{"compound": "Ni2Co3Cu", "space_group": "Amm2, No. 38", "method": "EAM (force field)", "bulk modulus B_0 [GPa]": 168}
{"compound": "Cd3SeTe2", "space_group": "P-3m1, No. 164", "method": "rev-vdW-DF2", "bulk modulus B_0 [GPa]": 55}
{"compound": "RuNb2", "space_group": "I4/mmm, No. 139", "method": "AM05", "optical reflectance for 589 nm light [%]": 62.51, "refractive index at 589 nm": 4.542, "optical extinction coefficient at a wavelength of 589 nm": 4.213, "refractive index at 193 nm": 0.925, "optical extinction coefficient at a wavelength of 193 nm": 2.947}
{"compound": "Mn3Ni2IrSi6", "space_group": "C2/m", "method": "r2SCAN", "E_f [eV atom⁻¹]": -0.27}
{"compound": "Al7NiRh2Cu4", "space_group": "C2/m, No. 12", "method": "r²SCAN+rVV10", "density of electronic states g(E) within roughly 0.4 eV on either side of the Fermi level [states/eV per atom]": 0.257}
{"compound": "Rb2MgIBr3", "space_group": "Immm", "system": "at 6 GPa", "method": "M05-2X", "calculated minimum direct energy gap [eV]": 8.001}
{"compound": "ScInTa2O8", "space_group": "P2", "method": "r2SCAN", "mean distance between the indium site and the 6 closest atoms [angstrom]": 2.168}
{"compound": "ZrGeO4", "space_group": "P21/c, No. 14", "measured": "ZrGeO4 (I41/a): bulk modulus = 238 GPa", "method": "rigid-ion Morse (force field)", "bulk modulus B_0 [GPa]": 265}